Calculated properties

[r2SCANh] silver tin selenide (Ag4SnSe5) (P1): energy of formation = -0.21 eV per atom